Computed values

We ran HSE06 on In3Ga4P2As5 [Cm, #8] and found that its elastic-constant Debye temperature TD is 319.7 K.

When PbCd3S4 [Cm, #8] is calculated with N12, the elastic-constant Debye temperature TD is 163.6 K.

We ran Stillinger-Weber (force field) on ordered Zn0.3Cd0.1Hg0.6S0.2Te0.8 [Cm, #8] and found that its elastic-constant Debye temperature TD is 166.8 K.

When NaGeBiTe3 [P3m1, #156] is calculated with PBEsol, the elastic-constant Debye temperature TD is 192.2 K.

When Hg4Ag4Pd [I4/mmm] is calculated with MACE-MPA-0 (machine-learned potential), the elastic-constant Debye temperature TD is 123.4 K.

We ran PBEsol on NbFeIrAl [F-43m] and found that its elastic-constant Debye temperature TD is 342.9 K.

We ran EAM (force field) on TiW5PtAl [Pmm2, #25] and found that its elastic-constant Debye temperature TD is 348.4 K.

When BaYLiSe3 [P21/m, #11] is calculated with r2SCAN, the elastic-constant Debye temperature TD is 257.1 K.

We ran PBEsol on Ca6PdAu5 [Cmmm] and found that its elastic-constant Debye temperature TD is 203.3 K.

When HfZr5In6 [Immm, #71] is calculated with PBEsol, the elastic-constant Debye temperature TD is 299.8 K.

We ran PBEsol on RuWO5 [Amm2] and found that its elastic-constant Debye temperature TD is 529.0 K.

We ran PET-OMat-S (machine-learned potential) on RuZnCd5 [Immm, #71] and found that its elastic-constant Debye temperature TD is 238.7 K.